According to PBEsol, tetragonal rutile tin dioxide (+1% equibiaxial strain in (001)) has a direction-averaged hole mass mh (harmonic mean) of 1.432 m0.

According to GLLB-SC, monoclinic GeSiN2O (Cm) (-1.5% equibiaxial strain in (001)) (remark: doubtful) has a direction-averaged hole mass mh (harmonic mean) of 7.636 m0.

According to PBE+D3(BJ), monoclinic ZnMnAsCl (Cm) has a direction-averaged hole mass mh (harmonic mean) of 0.229 m0 and a maximum local spin moment of 4.224 μB.

At the optB88-vdW level, K3Sb2Cl9 (P321) (+1.5% biaxial strain in the (0001) plane) shows a direction-averaged hole mass mh (harmonic mean) of 0.842 m0.

According to r2SCAN, orthorhombic Zr2LaCsO6 (Amm2) (uniaxially strained by -3% along [010]) has a direction-averaged hole mass mh (harmonic mean) of 1.381 m0, an E_strain of 9.690 meV atom⁻¹ and a σ_uniaxial (tensile > 0) of -7.078 GPa.

According to r2SCAN, trigonal ordered Cd0.25Zn0.75S (P3m1) (uniaxially strained by +1.2% along [1-100]) has a direction-averaged hole mass mh (harmonic mean) of 0.546 m0, an E_strain of 0.749 meV atom⁻¹ and a σ_uniaxial (tensile > 0) of 0.957 GPa.

At the LDA level, monoclinic ordered CuIn0.25Ga0.75O2 (C2/m) (remark: doubtful) shows a direction-averaged hole mass mh (harmonic mean) of 3.009 m0.

At the AM05 level, NaLaO2 (R-3m) shows a direction-averaged hole mass mh (harmonic mean) of 1.253 m0.

At the PBEsol level, cubic Li6AsO5Cl (F-43m) (remark: doubtful) shows a direction-averaged hole mass mh (harmonic mean) of 2.415 m0.

According to PBEsol, monoclinic Al3In3P2As4 (Cm) (+0.8% equibiaxial strain in (010)) has a direction-averaged hole mass mh (harmonic mean) of 0.150 m0, an E_strain of 1.273 meV atom⁻¹ and a mean in-plane stress σ∥ (positive = tensile) of 1.054 GPa.

According to PBE, monoclinic In2GeSiO7 (Cm) (+2.4% equibiaxial strain in (010)) (remark: doubtful) has a direction-averaged hole mass mh (harmonic mean) of 2.721 m0.

At the r2SCAN level, orthorhombic ZrHfPbBaO6 (Pmmm) (uniaxially strained by +2% along [010], zero transverse strain) (remark: doubtful) shows a direction-averaged hole mass mh (harmonic mean) of 1.742 m0.

At the PBE level, SnGeS4 (I-4) (remark: doubtful) shows a direction-averaged hole mass mh (harmonic mean) of 0.603 m0.

Experimentally, unstrained ZnSe (zincblende, F-43m) has a hole mass of 0.6 m_e. According to LDA (VWN), zinc-blende ZnSe (+1.2% equibiaxial strain in (001)) has a direction-averaged hole mass mh (harmonic mean) of 0.201 m0.

According to r²SCAN+D3(BJ), rhombohedral ScInZn3O6 (R3m) (at the lattice parameters of Zn3InAlO6) has a direction-averaged hole mass mh (harmonic mean) of 1.124 m0.

According to PBEsol, rhombohedral ordered ZnSn0.5Ge0.5O3 (R3) (+0.8% equibiaxial strain in (10-10)) (remark: doubtful) has a direction-averaged hole mass mh (harmonic mean) of 2.553 m0.

According to PBEsol, β-tridymite silica (P63/mmc) (under biaxial strain of +2.4% in the (0001) plane, other dimensions fixed) (remark: doubtful) has a direction-averaged hole mass mh (harmonic mean) of 1.516 m0.

According to r²SCAN+D3(BJ), orthorhombic Ag5PS4I2 (Amm2) (remark: doubtful) has a direction-averaged hole mass mh (harmonic mean) of 0.976 m0.

According to PBEsol, orthorhombic ordered W0.5Mo0.5O3 (Amm2) (at 1.5 GPa) (remark: doubtful) has a direction-averaged hole mass mh (harmonic mean) of 1.748 m0.

According to r2SCAN, rhombohedral ordered Ga0.6Al0.4P (R3m) has a direction-averaged hole mass mh (harmonic mean) of 0.284 m0.

According to PBEsol, VNbO5 (Pm) has a direction-averaged hole mass mh (harmonic mean) of 2.036 m0.

According to LDA, trigonal Al2InP2As (P3m1) (+2.25% shear deformation between [1-100] and [11-20]) has a direction-averaged hole mass mh (harmonic mean) of 0.218 m0, an E_strain of 1.555 meV atom⁻¹ and a shear stress τ of 0.991 GPa.

At the PBEsol level, rhombohedral ordered In0.5Al0.5ScO3 (R3) (remark: doubtful) shows a direction-averaged hole mass mh (harmonic mean) of 1.769 m0.

At the LDA level, trigonal ordered ZnSe0.5Te0.5 (P3m1) (remark: doubtful: the gap is so narrow that the bands may be inverted) shows a direction-averaged hole mass mh (harmonic mean) of 0.135 m0.

At the PBE+D3(BJ) level, monoclinic ordered Cd0.5Zn0.5Cl2 (C2/m) (remark: doubtful) shows a direction-averaged hole mass mh (harmonic mean) of 1.404 m0.

At the r2SCAN level, orthorhombic ZnSiN2 (Pna21) (at 10 GPa) shows a direction-averaged hole mass mh (harmonic mean) of 1.191 m0.

At the LDA level, monoclinic ordered MoS1.75Se0.25 (Cm) shows a direction-averaged hole mass mh (harmonic mean) of 0.760 m0.

According to PBE, hexagonal lithium zinc antimonide has a direction-averaged hole mass mh (harmonic mean) of 0.159 m0.

At the PBE level, monoclinic SnHfGe2O8 (Cm) (at the lattice parameters of HfTiGe2O8) (remark: doubtful) shows a direction-averaged hole mass mh (harmonic mean) of 5.199 m0.

At the r2SCAN level, trigonal ordered Sc0.25Ga0.5Al0.25N (P3m1) shows a direction-averaged hole mass mh (harmonic mean) of 0.607 m0.

At the PBEsol level, monoclinic ordered Ga0.5Al1.5S3 (Cm) (remark: doubtful) shows a direction-averaged hole mass mh (harmonic mean) of 0.729 m0.

At the PBEsol level, tetragonal NbK3O8 (I-42m) shows a direction-averaged hole mass mh (harmonic mean) of 3.478 m0.